* Si(SiH3)(OH)2-SiH3 (Si cluster model), second transition state of Si-Si bond cleavage by F⁻ in aqueous solution, 1 further explicit water, etchant at 1 mol/L, associative path; at this point: Si-Si breaks: ωB97M-V/SMD//B3LYP-D4 Si-Si Wiberg bond order (bond to the leaving group) 0.06, intrinsic atomic orbital charge on the central Si 1.59 e, intrinsic atomic orbital charge on the leaving Si -0.30 e